DFT results

Within PET-MAD-S 1.6 (machine-learned potential), a (110)-oriented surface of Ga2AgPt3 (P4/mmm, #123) (4.0 Å film) is found to have a surface energy of 1.27 J/m².

The (110) surface of HfTa3Si2 (Fmm2) (6.6 Å film) was studied in r2SCAN, where its mean distance to the nearest neighbour equals 2.621 Å, its distance between the film's outermost nuclei equals 5.058 Å and its shortest distance between two atoms equals 2.555 Å.

Within r2SCAN, Zr3CN (Imm2) is found to have a bulk modulus of 177 GPa.

Rh2Cu3Ni3Pd4 (I4/mmm) was studied in PBEsol (remark: doubtful), where its net magnetic moment equals 0.33 μB per atom.

Within LDA, a (11-20)-oriented surface of Zn2CdSe3 (P3m1, #156) (4.1 Å film) is found to have an ionization potential of 6.04 eV.

IrNiSi (P4/nmm) was studied in PBEsol, where its density of states within about 0.4 eV of the Fermi level equals 0.817 states/eV per atom.

A neutral Si interstitial in Mg4SnSiO8 (C2/m) (28-atom cell) was studied in DD-RSH-CAM, where its calculated widest gap near the Fermi level equals 3.124 eV and its calculated gap between filled and empty levels equals 3.124 eV.

A (100)-oriented surface of ScBaP (P4/nmm, #129) (10.5 Å film) was studied in PBEsol, where its work function equals 2.90 eV.

P incorporated on the O sublattice (site 3 of 4) in Zr3Ba4O10 (I4/mmm, #139) (1 in 20) was studied in PBEsol, where its substitution energy equals 5.74 eV.

Within r2SCAN, a neutral Ti-on-Al antisite defect (site 4 of 6) in Al6Pt2TaTi3 (Imm2, #44) (24-atom cell, from the pure elements) is found to have a formation energy of 0.93 eV.

Within r2SCAN, the neutral Mo vacancy (site 4 of 5) in Mo14WNb (P4/mmm, #123) (32-atom cell) is found to have a mean outward shift of the defect site's first shell of neighbours of -0.006 Å and a largest shift of a host atom of 0.038 Å.

The neutral Al vacancy (next to 8 Al, 1 Mo and 3 Nb) in Al9MoNbTa (Cm, #8) (36-atom cell) was studied in r2SCAN, where its mean outward shift of the defect site's first shell of neighbours equals -0.057 Å and its largest shift of a host atom equals 0.183 Å.